Calculations on Sc2HfN3 [I4/mmm] with rVV10 yield a density of states within about 0.2 eV of the Fermi energy of 0.180 states/eV per atom.